Calculated properties

Formula; Case; Theory; Remark; Thermochemical threshold energy at 0 K [eV]
gas-phase dissociative ionization e⁻ + Hf(NMe2)3(OSiH3) → Hf(NMe2)3⁺ + SiH3O + 2 e⁻; -; B2GP-PLYP-D3(BJ)//ωB97X-D3(BJ); not checked against measurements; 11.48
the gas-phase dissociative electron attachment e⁻ + Y(OEt)3 → Y(OEt)2 + OEt⁻; -; B2GP-PLYP-D3(BJ)//ωB97X-D3(BJ); not checked against measurements; 3.11
gas-phase ion-pair formation e⁻ + BMe2(tBu) → BMe(tBu)⁺ + CH3⁻ + e⁻; -; CCSD(T)//ωB97X-D3(BJ); not checked against measurements; 10.17
gas-phase dissociative ionization e⁻ + Cr(CO)5(CNMe) → Cr(CO)5⁺ + CNMe + 2 e⁻; CNMe: methyl isocyanide; r²SCAN-D4//ωB97X-D3(BJ); "the double hybrid and the other functionals disagree; a ground state's spin is unsure"; 10.44
the gas-phase ion-pair formation e⁻ + LaPhCl2 → LaCl2⁺ + Ph⁻ + e⁻; -; PBE0-D3(BJ)//ωB97X-D3(BJ); not checked against measurements; 8.29
dissociative electron attachment to gas-phase C2F5CH2OH yielding H⁻ and CF3CF2CHOH; parent molecule: 2,2,3,3,3-pentafluoro-1-propanol; CCSD(T)//ωB97X-D3(BJ); not checked against measurements; 3.34
gas-phase dissociative ionization e⁻ + WO2(OtBu)2 → WO(OtBu)2 + O⁺ + 2 e⁻; -; r²SCAN-D4//ωB97X-D3(BJ); not checked against measurements; 21.01
the gas-phase dissociative electron attachment e⁻ + SeMePh → SePh + CH3⁻; -; B2GP-PLYP-D3(BJ)//ωB97X-D3(BJ); not checked against measurements; 2.53